DFT-r2SCAN predicts that MoTa₃As₃P [Cm] has a density of states within about 0.4 eV of the Fermi energy of 0.359 states/eV per atom.
DFT-HSE06 predicts that Ga₂LaSiGe [P3m1] has a density of states within about 0.4 eV of the Fermi energy of 0.275 states/eV per atom and a mixing energy relative to LaGa₂Ge₂ and LaGa₂Si₂ in the P-3m1 structure of -0.338 meV/atom.